Calculated properties

Q: What does DFT (r2SCAN) give for Al$_2$PtPdCa (#129) (remark: metallic, and in good metals electrons carry most of the heat)?
A: The bulk over shear modulus is 4.95, the longitudinal sound speed is 4.37 km/s, the transverse sound speed is 1.74 km/s, the mean sound speed is 1.97 km/s, the Debye temperature is 221 K and the minimum lattice thermal conductivity is 0.62 W/(m K).

Task: estimate the DFT (r2SCAN) result for Ge7Si25 (P1).
Answer: bulk over shear modulus 1.38, longitudinal sound speed 7.70 km/s, transverse sound speed 4.67 km/s, mean sound speed 5.16 km/s, Debye temperature 560 K and minimum lattice thermal conductivity 1.3 W/(m K)

Task: estimate the DFT (r2SCAN) result for Y$_7$La$_3$ (#12) (remark: metallic, and in good metals electrons carry most of the heat).
Answer: bulk over shear modulus 1.59, longitudinal sound speed 3.45 km/s, transverse sound speed 2.02 km/s, mean sound speed 2.24 km/s, Debye temperature 204 K and minimum lattice thermal conductivity 0.39 W/(m K)

Task: estimate the DFT (r2SCAN) result for IrSc$_2$Si$_2$ (#127) (remark: metallic, and in good metals electrons carry most of the heat).
Answer: bulk over shear modulus 2.38, longitudinal sound speed 5.89 km/s, transverse sound speed 3.05 km/s, mean sound speed 3.42 km/s, Debye temperature 400 K and minimum lattice thermal conductivity 1.0 W/(m K)